crystal  symmetry  system  method  remark  result  lab value
Co2C  Pnnm  -2.25% biaxial strain in the (001) plane, other dimensions held  HSE06  -  softest optical mode frequency at q = 0 (negative if unstable) 170.7 1/cm  -
CsSrTlCl6  P312  -  r2SCAN  -  formation energy from the elements -1.86 eV/atom  -
AlSiTe3  C2/m  -  LDA  -  effective mass of electrons 0.41 m₀  -
Au3NbSeS2Te  Cm  -  HSE06  -  formation energy from the elements -0.42 eV/atom  -
C2HgN2S2  C2/m  2 GPa  HSE06+D3  -  calculated minimum direct band gap 3.504 eV  -
Ca2ZrTiO6  C2/m  -  PBEsol  -  elastic-constant Debye temperature T_D 665.3 K  -
AuBe5-type ZrNi5  -  -  PBEsol  -  calculated band gap 0.00 eV  band gap 0 eV (AuBe5 type, a metal, no gap)
Li3Bi  P63/mmc  -  rev-vdW-DF2  -  calculated band gap 0.45 eV  Li3Bi (Fm-3m): band gap 0.7 eV (thermal gap)
MgTe  R-3m  +0.5% biaxial strain in the (0001) plane  HSE06+D3(BJ)  -  calculated minimum direct band gap 2.822 eV  unstrained MgTe (zincblende, F-43m): band gap 3.4 eV (direct, low temperature)
BiTlF6  R-3  -  r2SCAN  doubtful: it relaxed to a cell whose proportions differ from the given one's by over 8%; without LO-TO splitting  highest phonon wavenumber at q = 0 (without LO–TO splitting) 510 1/cm  -
Ga2Te5  I4/m  (001) in-plane biaxial strain of +1.2%  PBEsol  -  softest optical mode frequency at q = 0 (negative if unstable) 60.15 1/cm; mean phonon thermal conductivity κ_ph at a temperature of 300 K 2.357 W/m-K; lattice thermal conductivity κ_⊥ (normal to c) at 300 K 2.024 W/m-K; lattice thermal conductivity parallel to c (300 K) 3.023 W/m-K; directionally averaged lattice thermal conductivity at 300 K without isotope scattering 2.399 W/m-K  -
CaTiIr2  P4/mmm  -  r2SCAN  -  formation energy from the elements -0.70 eV/atom  -
4H-ZnS  P63mc  +3.6% (0001) biaxial strain, out-of-plane dimension fixed  HSE06  -  calculated band gap 3.10 eV  unstrained ZnS (4H, P63mc): band gap 3.85 eV
Ga2AlP3  I-4m2  (001) in-plane biaxial strain of +1%  PBEsol+D3(BJ)+SOC  -  calculated minimum direct band gap 1.550 eV  -
In3B2As4Sb  R3m  -  PBEsol+D3(BJ)-ATM  -  volume 22.4 Å³ per atom  -
W2C  R-3m  -  HSE06  -  softest optical mode frequency at q = 0 (negative if unstable) 119.7 1/cm  -
WCo3In2  P4/mmm  -  r2SCAN  -  softest optical mode frequency at q = 0 (negative if unstable) 80.87 1/cm  -
ScHfN  P-6m2  -  HSE06  -  volume 15.5 Å³ per atom  -
CuAu-ordered Ga2AsP  P-4m2  -  PET-OMAD-S (machine-learned potential)  -  volume 21.4 Å³ per atom  -
Hf2NbSe2Te4  P3m1  +1% [11-20] uniaxial strain  HSE12s  -  DOS near E_F (about ±0.2 eV) 0.322 states/eV per atom  -
Zr3Ti3Ge2As  P-62m  -  r2SCAN  without LO-TO splitting  highest phonon wavenumber at q = 0 (without LO–TO splitting) 314 1/cm  -
Ag2Te2S  C2/m  -  r2SCAN  -  cell length a 17.31 angstrom; unit-cell parameter b 4.355 angstrom; lattice parameter c 7.259 angstrom; theoretical density 6.106 g/cm3; average nearest-neighbour interatomic distance 2.561 angstrom; angle β between the conventional lattice vectors a and c 90.62 deg  -
KNa2POS3  Cm  -  SOGGA  -  effective mass of electrons 0.36 m₀  -
MgCd2Zn5S8  P3m1  on the lattice of MgCd2Zn5Se8  SCAN0  -  calculated band gap 3.26 eV  -
Ga3AlSb3As  Cm  -  r²SCAN-L  -  volume 27.4 Å³ per atom  -
Sn2TiTe6  R-3  -  optB88-vdW  -  softest optical mode frequency at q = 0 (negative if unstable) 41.58 1/cm  -
K5H4F  R-3m  -  AM05  -  formation energy from the elements -0.80 eV/atom  -
hcp Ag  -  (11-20) in-plane biaxial strain of +2%  PBEsol  -  DOS near E_F (about ±0.2 eV) 0.282 states/eV per atom; mean magnitude of the group velocity on the Fermi surface 13.43 10⁵ m/s; ΔE vs. the undeformed cell 7.924 meV per atom; avg. in-plane stress (+ = tension) 3.808 GPa  -
CuSnS3  R-3  -1.5% uniaxial strain along [0001]  r²SCAN+D3(BJ)  -  softest optical mode frequency at q = 0 (negative if unstable) 66.32 1/cm  -
zincblende ScN  F-43m  -  r2SCAN  -  highest phonon frequency at q = 0 for the cell used in the calculation 619.4 1/cm  -
YInS2  P63/mmc  -  LC-ωPBE  -  calculated band gap 5.51 eV  -
Sc2PtAg  P4/mmm  on the lattice of Sc2NiAg  r2SCAN  -  average nearest-neighbour interatomic distance 2.821 angstrom; average nearest-neighbor distance at the 8-coordinate Pt site 2.792 angstrom  -